{"formula": "Zr4SiC3", "sg": "P6_3/mmc", "xc": "Meep, on r²SCAN", "wire-grid polarisation extinction ratio for 365 nm light [dB]": 27.1, "optical transmission through the wire-grid polarizer (WGP) at 365 nm [%]": 65}
{"formula": "intermetallic MnPt8", "sg": "I4/mmm", "xc": "Meep, on r²SCAN", "wire-grid polarisation extinction ratio for 365 nm light [dB]": 29.5, "optical transmission through the wire-grid polarizer (WGP) at 365 nm [%]": 70}
{"formula": "terbium rhodium antimonide (TbRhSb)", "sg": "Pnma", "xc": "Meep, on r²SCAN", "wire-grid polarisation extinction ratio for 365 nm light [dB]": 25.7, "optical transmission through the wire-grid polarizer (WGP) at 365 nm [%]": 66}
{"formula": "BaPd2Cd9", "sg": "I41/amd", "xc": "Meep, on r²SCAN", "wire-grid polarisation extinction ratio for 365 nm light [dB]": 21.5, "optical transmission through the wire-grid polarizer (WGP) at 365 nm [%]": 67}
{"formula": "intermetallic Li2Ba3Pb5", "sg": "P4/mbm", "xc": "Meep, on r²SCAN", "wire-grid polarisation extinction ratio for 365 nm light [dB]": 20.4, "optical transmission through the wire-grid polarizer (WGP) at 365 nm [%]": 64}
{"formula": "intermetallic Pt7Cu5", "sg": "C2/m", "xc": "Meep, on r²SCAN+rVV10", "wire-grid polarisation extinction ratio for 365 nm light [dB]": 23.8, "optical transmission through the wire-grid polarizer (WGP) at 365 nm [%]": 67}
{"formula": "ScAlGe", "sg": "Cmcm", "xc": "Meep, on r²SCAN", "wire-grid polarisation extinction ratio for 365 nm light [dB]": 34.6, "optical transmission through the wire-grid polarizer (WGP) at 365 nm [%]": 65}
{"formula": "Ge2Te3", "sg": "P-31m", "xc": "Meep, on r²SCAN+rVV10", "wire-grid polarisation extinction ratio for 365 nm light [dB]": 47.7, "optical transmission through the wire-grid polarizer (WGP) at 365 nm [%]": 60}
{"formula": "Sc4SiTe3", "sg": "P2/c", "xc": "Meep, on r²SCAN", "wire-grid polarisation extinction ratio for 365 nm light [dB]": 22.6, "optical transmission through the wire-grid polarizer (WGP) at 365 nm [%]": 67}
{"formula": "uranium rhodium silicide (U2Rh12Si7)", "sg": "P-3", "xc": "Meep, on r²SCAN", "wire-grid polarisation extinction ratio for 365 nm light [dB]": 26.4, "optical transmission through the wire-grid polarizer (WGP) at 365 nm [%]": 65}
{"formula": "WGe2", "sg": "Pnma", "xc": "Meep, on r²SCAN", "wire-grid polarisation extinction ratio for 365 nm light [dB]": 48.4, "optical transmission through the wire-grid polarizer (WGP) at 365 nm [%]": 53}
{"formula": "HfGeSe", "sg": "P4/nmm", "case": "gap: HSE06, wavelength: 365, period: 100, width: 30, height: 225", "xc": "Meep, on r²SCAN", "wire-grid polarisation extinction ratio for 365 nm light [dB]": 56.9, "optical transmission through the wire-grid polarizer (WGP) at 365 nm [%]": 51}
{"formula": "hafnium aluminum carbide (Hf3Al3C5)", "sg": "P6_3/mmc", "xc": "Meep, on r²SCAN", "wire-grid polarisation extinction ratio for 365 nm light [dB]": 19.2, "optical transmission through the wire-grid polarizer (WGP) at 365 nm [%]": 71}
{"formula": "gamma-Ti3O5", "sg": "C2/c", "xc": "Meep, on r²SCAN+U with the gap of HSE06", "wire-grid polarisation extinction ratio for 365 nm light [dB]": 2.3, "optical transmission through the wire-grid polarizer (WGP) at 365 nm [%]": 88}
{"formula": "intermetallic MgAg5Hg2", "sg": "Pbam", "xc": "Meep, on r²SCAN+rVV10", "wire-grid polarisation extinction ratio for 365 nm light [dB]": 14.1, "optical transmission through the wire-grid polarizer (WGP) at 365 nm [%]": 59}
{"formula": "yttrium platinum silicide (YPt2Si)", "sg": "Pnma", "xc": "Meep, on r²SCAN", "wire-grid polarisation extinction ratio for 365 nm light [dB]": 26.5, "optical transmission through the wire-grid polarizer (WGP) at 365 nm [%]": 65}
{"formula": "sodium vanadium oxide (NaV2O4)", "sg": "C2/c", "xc": "Meep, on r²SCAN+U with the gap of HSE06", "wire-grid polarisation extinction ratio for 365 nm light [dB]": 0.5, "optical transmission through the wire-grid polarizer (WGP) at 365 nm [%]": 94}
{"formula": "lithium titanium nitride (LiTi4N5)", "sg": "C2/m", "xc": "Meep, on r²SCAN", "wire-grid polarisation extinction ratio for 365 nm light [dB]": 20.2, "optical transmission through the wire-grid polarizer (WGP) at 365 nm [%]": 69}
{"formula": "MgMnFeTaO6", "sg": "R3", "xc": "Meep, on r²SCAN+U with the gap of HSE06", "wire-grid polarisation extinction ratio for 365 nm light [dB]": 1.9, "optical transmission through the wire-grid polarizer (WGP) at 365 nm [%]": 90}
{"formula": "MnAl2Si", "sg": "P42nm", "xc": "Meep, on r²SCAN with the gap of HSE06", "wire-grid polarisation extinction ratio for 365 nm light [dB]": 47.1, "optical transmission through the wire-grid polarizer (WGP) at 365 nm [%]": 53}
{"formula": "HfZnGa", "sg": "P-6m2", "xc": "Meep, on r²SCAN", "wire-grid polarisation extinction ratio for 365 nm light [dB]": 43.0, "optical transmission through the wire-grid polarizer (WGP) at 365 nm [%]": 62}
{"formula": "half-Heusler MgPdSb", "case": "gap: HSE06, wavelength: 365, period: 100, width: 30, height: 150", "xc": "Meep, on PBEsol", "wire-grid polarisation extinction ratio for 365 nm light [dB]": 35.3, "optical transmission through the wire-grid polarizer (WGP) at 365 nm [%]": 65}